First-principles data

[DD-PBE0 on HSE06 geometries] hexagonal gallium(III) nitride, iron-phosphorus pair (FeGa–PN), charge -1, spin 2, about Cs symmetry, nucleus: Ga with 4 N at 1.90 to 1.96 Å, 3.27 Å from the atom with the most spin, mean of 2 alike: ⁶⁹Ga quadrupolar coupling constant CQ = -16.1 MHz, Voronoi spin population of the atom = 0.006 electrons
[r2SCAN on HSE06 geometries] beta-Ga2O3 [C2/m], Tc on Ga's site, charge +1, spin 3/2, on the Ga site with 6 O at a mean 2.00 Å, about Cs symmetry, nucleus: Ga with 4 O at 1.82 to 1.86 Å, 3.38 Å from the atom with the most spin, mean of 2 alike, the higher in isotropic coupling's size of 2 such: ⁶⁹Ga quadrupolar coupling constant CQ = 16.7 MHz, Voronoi spin population of the atom = 0.007 electrons
[PBEsol on HSE06 geometries] InGaZnO4 [P2/m], Mn on Ga's site, Ga and Zn ordered in rows, charge -1, spin 5/2, about Cs symmetry, nucleus: Ga with 5 O at 1.84 to 2.22 Å, 3.33 Å from the atom with the most spin, mean of 2 alike (remark: the sign means little, as η is near 1): ⁶⁹Ga quadrupolar coupling constant CQ = 15.2 MHz
[r2SCAN on HSE06 geometries] cassiterite (stannic oxide), gallium-tantalum pair (GaSn–TaSn), charge +1, spin 1/2, about Cs symmetry, nucleus: Ga with 5 O at 1.94 to 2.16 Å, part of the defect, 2.16 Å from the atom with the most spin: ⁶⁹Ga quadrupolar coupling constant CQ = 21.9 MHz, Voronoi spin population of the atom = -0.008 electrons
[HSE06] wurtzite aluminium nitride, gallium-germanium pair (GaAl–GeAl), charge 0, spin 1/2, about Cs symmetry, nucleus: Ga with 4 N at 1.93 to 1.98 Å, part of the defect, 3.21 Å from the atom with the most spin (remark: this charge is never the stable one): ⁶⁹Ga quadrupolar coupling constant CQ = 10.0 MHz, nuclear quadrupole coupling asymmetry η = 0.40, Voronoi spin population of the atom = 0.000 electrons